Crystal	Symmetry	Method	Formation energy [eV per atom]
cubic MoKCs$_{2}$F$_{6}$	Fm$\bar{3}$m	GGA-PBEsol	-2.6